DFT results

r²SCAN run on fcc Cu bicrystal with substitutional Si at its Σ5 (310)[001] symmetric tilt boundary, boundary decorated with one Si atom per 0.20 nm², elongated along its normal at 0 K with the cross-section held fixed, bicrystal cell of 40 sites, smallest width 3.6 Å, interboundary distance 12 Å, strain computed from the undecorated bicrystal's length finished: length of the Cu–Cu bond that lengthens most under the load, at the highest stress = 4.18 angstrom, radius of the largest empty sphere at the stress maximum, to the nearest atomic centre = 2.2 angstrom, largest lateral slip between neighbouring atoms at the highest stress = 0.7 angstrom